Computed values

With r²SCAN, we obtain for AsLaRh2 [No. 63] an interband ε2 (3 eV) of 16 and an interband ε2 (5 eV) of 8.3.
With r²SCAN, we obtain for Rh2RuTi [No. 123] a bulk modulus of 258 GPa.
With r²SCAN, we obtain for DyGe3Ni [No. 65] an electrons per atom (filled shells, Ge 4p) of 2.8 and a band centre from the Fermi level (filled shells, Ge 4p) of -3.78 eV.
Calculations on C2H6Br2S [No. 14] with r2SCAN+rVV10 yield a mean Bader charge (C) of -0.18 e, a mean Bader charge (H) of 0.10 e, a mean Bader charge (S) of 0.27 e and a mean Bader charge (Br) of -0.26 e.
With r²SCAN, we obtain for Mn3RuRh12 [P4/mmm] an energy of formation of -0.16 eV/atom.
Calculations on SiTe2Y3 [No. 71] with r2SCAN+rVV10 yield a states at the Fermi level per eV per atom of its element (Y 4d) of 0.55, a states at the Fermi level per eV per atom of its element (Si 3p) of 0.10, a states at the Fermi level per eV per atom of its element (Te 5s) of 0.003 and a states at the Fermi level per eV per atom of its element (Te 5p) of 0.065.
Calculations on BiBr6InTl2 [No. 146] with r2SCAN+rVV10 yield an electron density of states mass of 5.1 m_e, an effective density of conduction states at 300 K of 2.9e+20 per cm³, a distance to the next conduction band of 0.11 eV, a hole mass of 0.70 m_e, a hole density of states mass of 0.66 m_e and an effective density of valence states at 300 K of 1.3e+19 per cm³.
Calculations on Er2Ge5Ru3 [No. 72] with r²SCAN yield an interband ε2 (0.5 eV) of 25, an interband ε2 (0.75 eV) of 31, an interband ε2 (1 eV) of 25, an interband ε2 (1.25 eV) of 17, an interband ε2 (1.5 eV) of 19 and an interband ε2 (2 eV) of 15.
Calculations on Ra2ZrTiO6 [Fm-3m] with HSE06 yield a calculated least direct gap of 3.84 eV, a calculated band gap with spin-orbit coupling of 3.68 eV and a calculated least direct gap with spin-orbit coupling of 3.68 eV.
Calculations on MnS4Ti [No. 10] with r2SCAN+rVV10 yield a mean Bader basin volume (Mn) of 8.9 Å³, a mean Bader basin volume (Ti) of 8.6 Å³ and a mean Bader basin volume (S) of 24.4 Å³.
Calculations on Cl2Te2Th [No. 12] with r2SCAN+rVV10 yield a mean Bader basin volume (Th) of 21.1 Å³, a mean Bader basin volume (Te) of 38.5 Å³ and a mean Bader basin volume (Cl) of 30.2 Å³.
Calculations on BaGa9Ni2 [No. 191] with r²SCAN yield a width of hyperbolic range of 0.00 eV and a mean interband ε2 from 800 to 2500 nm of 53.